Calculated properties

Crystal & Space group & System & Method & Formation energy [eV] \\
\hline
ZrSi$_2$C$_3$ & No. 25 & neutral interstitial hydrogen atom, 24-atom cell, μ$_i$ = μ$_i$(pure element) & r2SCAN+rVV10+SOC & 0.61 \\